r2SCAN+rVV10 with spin–orbit coupling run on Nb on Mo's site beside O on Se's site in free-standing monolayer 2H-MoSe2 (remark: such values missed their lab check) finished: charge-state transition level (0/1+) referenced to the VBM = -0.33 eV, charge-state transition level (0/1+) under the CBM = 1.79 eV, position of the +1/0 defect transition level relative to E_vac = -5.81 eV, charge-state transition level (1-/0) referenced to the VBM = 0.44 eV, charge-state transition level (1-/0) under the CBM = 1.03 eV, position of the 0/-1 defect transition level relative to E_vac = -5.04 eV
r²SCAN run on Al at the coincidence interface between Ru(0001) and β-Si₃N₄(0001), 1 solute per 1.58 nm², 25:3 surface unit cell match, twist angle 30°, Si₃N₄ strain 2.6% and 2.6% (remark: this method missed its lab check; an idealized interface, with no sites tried inside the Si3N4; the fracture surfaces are metastable; includes a transfer of charge that parted faces wouldn't have) finished: Rice-Wang strengthening energy per solute atom (positive = strengthening, negative = embrittling), solute remaining on the Si₃N₄ surface = 0.26 eV, ΔW_sep (solute on the Si₃N₄ fracture surface) = 0.03 J/m2
PBEsol ΔSCF on r2SCAN+rVV10 geometries run on clean C54-TiSi₂(001), surface Ti atom (bonded to 7 Si, and to O of the adsorbate; 0.1 Å below the adsorbate-free surface's top heavy atom) beside reacted W(CO)6 (split into C6O5W (on Si and Ti) and O (on Si and Ti)), coverage 0.64 × 10¹⁴ cm⁻² (remark: its lab check passed, but had no case like this; the thin slab distorts; the surface is metastable, as it has a lower form; its calibration, in a metal, may not carry over; other products may be lower) finished: BE(Ti 2p3/2) relative to the Fermi edge with single-line experimental calibration = 453.81 eV
harmonic transition-state theory on rev-vdW-DF2 run on the reaction SiHCl3* → SiCl3* + H* on Si-terminated Mo3Si(110) precovered with 8.9 Si per nm², 1.35 nm² cell (remark: this method missed its lab check on clean surfaces' barriers; may be too fast, as any rise to the separated fragments isn't counted) finished: log10 kf(200 °C) in s⁻¹ = 7.9, log10 kf(300 °C) in s⁻¹ = 8.6, log10 kf(400 °C) in s⁻¹ = 9.1, log10 of the reactive sticking probability at 300 °C = -3.5
r²SCAN run on wurtzite GaN (P63mc), As on N's site next to B on Ga's site, net spin 1 μB at charge +1 and 0 μB at charge 0 (remark: such energies were too low in their lab check) finished: vertical PL energy, conduction band electron captured by the defect at q = +1 = 1.59 eV, vertical valence-band-to-defect transition energy, initial charge +1 = 0.77 eV
r2SCAN+rVV10 run on (OH + H)/Ge(100)-(2×1) (one pair on each dimer, every OH on the same side of the row), etch step (*Ge)2(*GeH)Ge(OH) + HBr(g) → (*Ge)2(*GeH)GeBr + H2O(g) (HBr replacing OH), at the Ge coordinated before reaction to one O (1.80 Å) and three Ge (2.44, 2.45, 2.52 Å), the 1.80 Å bond breaking, 1.28 nm² cell (remark: the saddle covers only a later part of the step; so low a frequency is only rough) finished: TS imag. freq. (lower limit) = 68 1/cm
r²SCAN run on cubic rhodium (Fm3̄m), (111) cleavage through a layer of substitutional Ag on Rh sites, Γ_Ag = 4.0 nm⁻² (1 per 4 primitive 2D cells), cell charge q = 0, cleaved between atomic planes spaced by 2.19 Å (remark: not checked against measurements; r2SCAN probably overstates the clean faces' magnetism) finished: W_sep(with Ag) − W_sep(pure) per Ag atom for rigid cleavage = -0.84 eV, theoretical cohesive strength for rigid-block separation = 30.1 GPa, change in peak cohesive stress (σ_max − σ_max,pure)/σ_max,pure = -12.9 %
r2SCAN+rVV10 run on initially bare ZrN(100), after adsorbing 2.4 I per nm², 0.84 nm² cell finished: Φ = 4.48 eV, change in work function from the unmodified surface = 2.19 eV
DD-RSH-CAM run on orthorhombic silicon carbodiimide nitride (Aea2), interstitial Mn (Mnᵢ) finished: dNN(Mn–N) at q = +2 = 2.19 angstrom, dNN(Mn–N) at q = +1 = 2.09 angstrom, dNN(Mn–C) at q = 0 = 2.04 angstrom, dNN(Mn–C) at q = -1 = 2.05 angstrom, dNN(Mn–C) at q = -2 = 2.06 angstrom, dNN(Mn–C) at q = -3 = 2.05 angstrom
rev-vdW-DF2 run on CHOH(ads) on (CH₃)₃CN-precovered Mo(110) with a (CH₃)₃CN areal density of 2.9 × 10^14 cm⁻², 1.75 nm² of surface per periodic cell finished: smallest bond length between C of the adsorbate and Mo of the surface = 2.14 angstrom, smallest bond length between H of the adsorbate and Mo of the surface = 2.10 angstrom, smallest bond length between O of the adsorbate and Mo of the surface = 2.42 angstrom, d_C–H of the adsorbed species = 1.14 angstrom, d_C–O of the adsorbed species = 1.46 angstrom, d_O–H of the adsorbed species = 0.98 angstrom
LAK on r2SCAN geometries run on non-crystalline In–Ga–Zn oxide with [In]:[Ga]:[Zn] = 1:3:6, O atom (bonded to 1 Ga and 3 Zn; 3.66 Å from the defect) at an O vacancy (charge 0; the missing O was bonded to 1 In, 1 Ga and 2 Zn; nearest metals In at 1.6 Å, Ga at 1.9 Å, Zn at 2.1 Å, Zn at 2.1 Å and Zn at 3.5 Å) (remark: such values missed their lab check; a learned potential made the glass) finished: oxygen-17 quadrupolar coupling C_Q = 2.35 MHz
r2SCAN molecular dynamics run on aminated monoclinic HfO2(001), with 3.8 bridging NH2 and 3.8 bridging OH per nm², then modified (added HCl: 5.7 per nm²), recoil ejection of NH4 from the surface, single-trajectory MD, 1.122 eV outward-normal recoil of the intact NH₄, which has no covalent bonds to the surface and its N 0.54 Å below the highest atom, 1.06 nm² cell, 0 K (remark: may be off, as the trajectory didn't conserve energy well) finished: θ of ejected NH₃(ClH) (from the normal, on clearing the surface) = 18 degrees, tangential translational energy of the NH₃(ClH) fragment as it breaks free of the surface = 0.02 eV, ro-vibrational KE of NH₃(ClH) upon detachment from the surface = 0.15 eV, slab kinetic energy at the moment of NH₃(ClH) escape = 0.05 eV, greatest atomic displacement in the substrate at the instant the recoiling NH₃(ClH) escapes = 0.58 angstrom
r2SCAN+rVV10 run on isolated Cr atom on 2×1-reconstructed Si(100) with each dimer atom capped by one Cl (remark: may depend on the cell and k-mesh) finished: d_min(adatom–Cl) at the saddle point of the lowest-energy hopping path = 2.72 angstrom, transition-state height above the clean surface's topmost atom, for the lowest-barrier hop = -2.15 angstrom, q_Bader(TS), lowest-barrier hop = 0.87 e, magnitude of the adatom's Hirshfeld spin moment at the transition state of the lowest-barrier hop = 4.18 μB
harmonic transition-state theory on optB88-vdW//rev-vdW-DF2 run on reaction Ir(MeCp)(chd)* → Ir(cyclo[CH2CHCHCHCHCH])(MeCp)* + H* on Ir(211) precovered with 7.7 CO per nm², 1.82 nm² cell, chd: 1,3-cyclohexadiene (remark: the same calculation in rev-vdW-DF2 missed its lab check on clean surfaces' barriers; an adsorbate's ring lies on the surface, and has nearly left its metal; may be too fast, as any rise to the separated fragments isn't counted) finished: log10 kf(200 °C) in s⁻¹ = 13.0, log10 kf(300 °C) in s⁻¹ = 13.0, log10 kf(400 °C) in s⁻¹ = 13.0
r2SCAN + Kubo-Greenwood on PBEsol geometries run on tetragonal molybdenum disilicide (I4/mmm), Mo randomly substituted for Si, Mott two-current model, 12.2 in every 100 lattice sites, equivalent to 18% of Si sites, spins initialized ferromagnetically, lattice vibrations neglected, direction-averaged (remark: the true value may be far higher, owing to localization; the host has few or slow carriers, so it may be off severalfold; run without spin, though such a defect may be magnetic; a cell changed shape, which a film might not allow; this functional tends to overestimate metals' moments; relaxed without spin) finished: residual electrical resistivity = 345 μΩ cm, concentration-normalised residual resistivity of the defects = 28 μΩ cm per % of sites
GGA-PBEsol run on TiN(111), with a full layer of O in the places of the next N, band of the symmetric Ti-O stretch of O bonded to three Ti (the lower in wavenumber of 2 such; 11 modes per cell), 0.9 nm² cell (remark: an idealized termination) finished: bond length averaged over the stretching bonds = 1.958 angstrom